Computed values

compound; space group; system; theory; remark; formation enthalpy [eV]
CuPd6Pt; P4/mmm; neutral Cu antisite on the Pt site (CuPt), pure-element reservoirs, 32-atom supercell; MS-B86bl; doubtful: it includes the strain energy of another functional's geometry; -0.23
RhSi2; Cmce; neutral Si self-interstitial (Si_i), supercell size: 48 atoms, chemical potential limit: Si-rich; r2SCAN+D3(BJ); doubtful; 2.09
Al12RhRu; Amm2; neutral B interstitial defect (B_i), pure-element reservoirs, 28-atom supercell; mBEEF; doubtful: it includes the strain energy of another functional's geometry; 1.34
PdSc2Mg2; I4/mmm; neutral Pd antisite on the Sc site (PdSc), pure-element reservoirs, 25-atom supercell; r²SCAN; -; -0.56
ZnCd3S4; P3m1; neutral S vacancy defect (VS) (site 2 of 8), pure-element reservoirs, 48-atom supercell; PBEsol; -; 2.48
AlFe3; Fm-3m; neutral H interstitial defect (H_i), supercell size: 32 atoms, chemical potential limit: Al-rich; PBEsol; -; 0.21
SnGeSe4; Pc; neutral Se antisite on the Sn site (SeSn), pure-element reservoirs, 36-atom supercell; PBEsol; doubtful: it relaxed to a cell whose proportions differ from the given one's by over 8%; 2.13
BiIn10Au4; P-1; neutral Au vacancy defect (VAu) (site 1 of 2), pure-element reservoirs, 30-atom supercell; r2SCAN+SOC; doubtful: it includes the strain energy of another functional's geometry; 1.26
HfAuCu4; F-43m; neutral Cu vacancy, 24-atom cell, from the pure elements; HSE06; doubtful: it includes the strain energy of another functional's geometry; 0.79
InZn4Ag; F-43m; neutral In antisite on the Zn site (InZn), pure-element reservoirs, 24-atom supercell; r2SCAN+SOC; doubtful; 0.79
SnPb2S2Te; P-3m1; neutral Sn antisite on the Pb site (SnPb), pure-element reservoirs, 24-atom supercell; r²SCAN; -; 0.34
Al2InIr3; P4/mmm; neutral Ir antisite on the Al site (IrAl), pure-element reservoirs, 24-atom supercell; PBEsol; -; 3.48
GaTi5Si2; I4/mcm; neutral Ti vacancy defect (VTi) (14-fold site), pure-element reservoirs, 32-atom supercell; HSE06; doubtful: it includes the strain energy of another functional's geometry; 2.90
In7P2Sb5; P1; neutral Sb vacancy defect (VSb) (site 4 of 5), pure-element reservoirs, 28-atom supercell; PET-MAD-S 1.6 (machine-learned potential); -; 2.37
Zn3CdMg2O6; Pm; neutral Zn vacancy defect (VZn) (site 3 of 3), pure-element reservoirs, 24-atom supercell; PET-OMat-S (machine-learned potential); -; 5.62
Y3NiGa3Si2; P31m; neutral Y vacancy, 27-atom cell, from the pure elements; HSE06; doubtful: it includes the strain energy of another functional's geometry; 3.30
Nb2Ta3TiC3; P3m1; neutral C vacancy defect (VC) (site 3 of 3), pure-element reservoirs, 36-atom supercell; r²SCAN; -; 2.86
YNi3Si3; I4/mmm; neutral Ni vacancy (5-fold site), 28-atom cell, from the pure elements; PBEsol; -; 2.22
cubic CdCsCl3; Pm-3m; neutral Cs self-interstitial (Cs_i), pure-element reservoirs, 40-atom supercell; HSE06; doubtful: it includes the strain energy of another functional's geometry; 0.80
Zn2CuRu; C2/m; neutral Ru vacancy defect (VRu), pure-element reservoirs, 36-atom supercell; BEEF-vdW; doubtful: it includes the strain energy of another functional's geometry; 0.79
BiPd6Zr; P4/mmm; neutral Pd antisite on the Bi site (PdBi), pure-element reservoirs, 32-atom supercell; r²SCAN; -; 0.01
Pb2AsI; R3m; neutral H interstitial defect (H_i), pure-element reservoirs, 28-atom supercell; r2SCAN+SOC; doubtful: it includes the strain energy of another functional's geometry; 0.76
MnTe2S6; C2/m; neutral S vacancy defect (VS) (next to 1 Mn), pure-element reservoirs, 27-atom supercell; rVV10; -; 1.06
Mo2P3; P-6m2; neutral Mo vacancy defect (VMo), supercell size: 35 atoms, chemical potential limit: P-rich; r²SCAN; -; 2.45
Pd2CuIn; P4/mmm; neutral Cu vacancy, 32-atom cell, from the pure elements; HSE06; doubtful: it includes the strain energy of another functional's geometry; 0.98
Mo3Ni2N; P4132; neutral H interstitial, 24-atom cell, from the pure elements; r²SCAN; -; 0.16
Pb3Ti2SnO9; Pmm2; neutral Ti vacancy, 30-atom cell, from the pure elements; HSE06; doubtful: it includes the strain energy of another functional's geometry; 14.50
MnPd3; P63/mmc; neutral O interstitial, 24-atom cell, Mn-rich; r²SCAN; -; -0.40
Al3InSb4; I-42m; neutral Li interstitial defect (Li_i), pure-element reservoirs, 32-atom supercell; PET-MAD-S 1.6+D3(BJ) (machine-learned potential); -; -0.76
Sc4C2F; R-3m; neutral C vacancy defect (VC), pure-element reservoirs, 28-atom supercell; HSE06; doubtful: it includes the strain energy of another functional's geometry; 2.56
Sn4Ga2In5; C2/m; neutral Ga vacancy defect (VGa), pure-element reservoirs, 33-atom supercell; PET-MAD-S 1.6 (machine-learned potential); -; -0.01
MnFeSi2; P21; neutral Si-on-Fe antisite, 32-atom cell, from the pure elements; r²SCAN; doubtful; 1.89